Computed values

r2SCAN meta-GGA gives Al substituting for Ge (site 7 of 7) in Ge7Si in Pm (1 in 28) a substitution energy of 0.3 eV.
r2SCAN+rVV10 gives As incorporated on the Zn sublattice (AsZn) in hexagonal zinc telluride in P6422 (1-in-12 replacement) a substitution energy of 2.2 eV.
r2SCAN+D3(BJ) predicts that I substituting for Se (site 4 of 4) in In3Ga5Se4S4 in P3m1 (1 in 12) has a substitution energy of 1.7 eV.
r2SCAN meta-GGA gives Hf substituting for Y (site 2 of 2) in YInO3 in P63cm (1 in 6) (remark: doubtful) a substitution energy of 1.0 eV.
GGA-PBEsol predicts that Pb substituting for Bi (4-fold site) in Ba2Pd4SbBi3 in C222 (1 in 9) has a substitution energy of 0.2 eV.
GGA-PBEsol gives Ni incorporated on the Pd sublattice (NiPd) (next to 4 Cu, 5 Pd and 3 Y) in orthorhombic Cu5Pd5Y2 in Pmmm (1-in-10 replacement) a substitution energy of 0.6 eV.
SevenNet-l3i5 (machine-learned potential) gives S incorporated on the Se sublattice (SSe) (site 7 of 7) in rhombohedral Zn4Mg3Se7 in R3m (1-in-21 replacement) a substitution energy of -0.4 eV.
PET-MAD-S 1.6 (machine-learned potential) predicts that As incorporated on the Ge sublattice (AsGe) (site 2 of 2) in trigonal Pd2Ge in P31m (1-in-9 replacement) has a substitution energy of 0.3 eV.